Calculated properties

[GGA-PBEsol] CNTi₂ in R3̄m: near-Fermi-level density of states (DOS, window half-width ≈ 0.4 eV) = 0.321 states/eV per atom
[GGA-PBEsol] Ti₂NbVO₈ (titanium niobium vanadium oxide) in C222: near-Fermi-level density of states (DOS, window half-width ≈ 0.4 eV) = 0.389 states/eV per atom, spin polarisation in the vicinity of the Fermi level = 78.13 %, largest on-site spin moment = 1.284 Bohr magnetons